With r2SCAN+rVV10//rev-vdW-DF2, we obtain for the reaction HCHO* → CH2* + O* on Ru(0001) precovered with 1.9 (EtCp) per nm² (1.59 nm² cell) (remark: the same calculation in rev-vdW-DF2 missed its lab check on clean surfaces' barriers) an activation barrier from the adsorbed reactant of 0.93 eV and a reverse activation barrier from the separately adsorbed products of 2.15 eV.

With ωB97M-V//r2SCAN+rVV10, we obtain for the reaction O-H* + SiMe3(NC4H8) → O-SiMe3* + pyrrolidine (first ligand exchange) on α-cristobalite SiO2(101) with 4.9 single silanols per nm² (1.63 nm² cell) (remark: not checked against measurements) an adsorption energy before reaction (negative if bound) of -1.04 eV, a reaction energy (from the separated reactants to the separated products) of -0.86 eV and a reaction energy (from the separated reactants to the separated products, at the best site found) of -0.96 eV.

Calculations on CHC(O)CCHCHC_ads on rhodium (211) with r2SCAN+rVV10//rev-vdW-DF2 (remark: the same calculation in rev-vdW-DF2 missed its lab check; the slab's lower magnetic state isn't used) yield a formation energy (against CH4(g), H2O(g) and H2(g)) of 6.53 eV.

With PBE0-D3(BJ)//ωB97X-D3(BJ), we obtain for gaseous TiCl3(OSiH3) (name: trichloro(siloxo)titanium) (remark: not checked against measurements) a vertical ionization energy of 10.98 eV, a vertical electron affinity of 1.72 eV, an adiabatic electron affinity of 2.40 eV and an anion vertical detachment energy of 3.05 eV.

With DD-r2SCAN, we obtain for a N_Al center in AlN (overall spin moment 2 μB when the defect charge is -2, 1 μB when it is -3, metastable arrangement when it is -3) a mass-weighted displacement ΔQ between the charge states (-2/-3) of 2.58 amu^½ Å and a largest displacement of an atom between the charge states (-2/-3) of 0.52 Å.

With LDA, we obtain for GaN with dual cation substitution by Zn (4.17%) and Hf (4.17%) in the layered-hexagonal (h-BN-type) phase, layers held planar (relaxed lattice parameters and positions (zero stress), one Ga44Zn2Hf2N48 SQS, no configurational averaging) (remark: not checked against measurements) a lattice constant a of 3.298 Å and a lattice constant c of 4.672 Å.

With optB88-vdW//rev-vdW-DF2, we obtain for the bond scission of adsorbed Al(C2H5)3Br that gives Al(C2H5)2Br* and C2H5* on the Al-terminated (110) surface of Al3Ta (remark: this method puts whole depositions too far uphill) a reaction energy (each species adsorbed separately) of -0.53 eV.

Calculations on the reaction 1/2 O2(g) → O(surface) on initially unpassivated aluminum (110) surface with oxygen adsorbed to an areal density of 4.4 atoms/nm² (A = 0.90 nm² per surface cell) with r2SCAN+rVV10 (remark: this method missed its lab check; a rebuilt layer, which a real surface needn't reach) yield a mean reaction energy (from zero up to this coverage) of -4.56 eV and a mean reaction energy (from 2.2 per nm² up to this coverage) of -4.77 eV.

Calculations on an O atom (neighbours Ga at 2.04 Å (which has 5 O), In at 2.09 Å (5 O), In at 2.19 Å (6 O), In at 2.32 Å (4 O); 2.78 Å from the defect) at an O vacancy (charge +1; the missing O was bonded to 1 In, 1 Ga and 1 Zn; nearest metals In at 2.0 Å, Zn at 2.0 Å, Ga at 2.6 Å, Ga at 3.2 Å and In at 3.8 Å) in amorphous InGaZnO4 quenched at 3 K/ps with r2SCAN (remark: not checked against measurements; a learned potential made the glass; it may ionize in a larger cell; this form is never the stable one in HSE06) yield an isotropic ¹⁷O hyperfine coupling of -57.5 MHz, a principal ¹⁷O hyperfine value (smallest in size) of -51.9 MHz, a principal ¹⁷O hyperfine value (middle in size) of -51.9 MHz and a principal ¹⁷O hyperfine value (largest in size) of -68.6 MHz.

Calculations on an O vacancy near the interface of SiO2 on Si0.5Ge0.5(001) strained to Si (2.1 Å into the amorphous SiO2 from interface 2, at a site bonded to 2 Si) with TASK (remark: one site in one model; one charge is only metastable; the defect moves or rebonds away from this site; the same calculation in HSE06 missed its lab check) yield a transition level above valence band of Si0.5Ge0.5 (+2/+1) of -1.08 eV, a transition level above valence band of Si0.5Ge0.5 (+2/0) of -1.54 eV and a transition level above valence band of Si0.5Ge0.5 (+1/0) of -2.00 eV.

With r2SCAN+rVV10, we obtain for the reaction Si-H + H2O → Si-OH + H2 of one molecule with one Si-H bond in hydrogenated amorphous silicon carbide (SiC:H) with 42% H (modelled as Si40C44H60) (at one 1.48 Å bond picked as typical, with the attacked Si bonded to H at 1.48, C at 1.87, C at 1.89 and C at 1.90 Å, and the leaving H to 1 Si) (remark: barely checked against measurements; the glass is a bond-switching model; other bonds change too; probably about 0.2 eV too low, to judge by coupled cluster on molecules) a transition-state energy (relative to the free gas and the empty glass) of 2.30 eV and an activation barrier (from the molecule's lowest state beside the bond) of 2.65 eV.

Calculations on the gas-phase reaction Ta(CH3O)5 → TaO(CH3O)4 + CH3 with ωB97M(2)//PBE0-D3(BJ) (remark: not checked against measurements) yield a reaction enthalpy at 298 K of 371.7 kJ/mol.

With rev-vdW-DF2, we obtain for a vacancy of Hf beside a vacancy of S in free-standing monolayer 1T-HfS2 (remark: such values missed their lab check) a transition level above valence band (+2/0) of 0.01 eV, a transition level below conduction band (+2/0) of 1.21 eV, a transition level relative to the vacuum level (+2/0) of -6.51 eV, a transition level above valence band (0/-2) of 1.02 eV, a transition level below conduction band (0/-2) of 0.20 eV and a transition level relative to the vacuum level (0/-2) of -5.50 eV.

With B3LYP-D4/C-PCM, we obtain for the first transition state in the aqueous cleavage of the In-O bond of In(OH)2(H2O)-OGa(OH)2(H2O) (a cluster model of an oxide of In, Ga, Zn or Sn, such as IGZO or ITO) by F⁻ (3 further explicit waters, etchant at 1 mol/L, a path on which the metal first binds the new group; at this point: In-F forms) a In-O distance (bond to the leaving group) of 2.172 Å, a magnitude of the imaginary frequency of 83 cm-1, a In-F distance (forming bond) of 2.992 Å and an angle between the forming bond and the bond to the leaving group of 57 degrees.

Calculations on the gas-phase dissociative electron attachment e⁻ + SiF2(OiPr) → SiF2 + OiPr⁻ with ωB97M-V//ωB97X-D3(BJ) (remark: not checked against measurements) yield a thermochemical threshold energy at 0 K of 0.98 eV.

With r2SCAN, we obtain for Pd on Zr's site in monoclinic ZrO2 (P21/c) (in its lowest form at each charge) (remark: not checked against measurements) a transition level above valence band (0/-1) of 1.77 eV, a pressure coefficient of the transition level's height above the valence band (0/-1) of 31 meV/GPa and a pressure coefficient of the transition level's depth below the conduction band (0/-1) of -30 meV/GPa.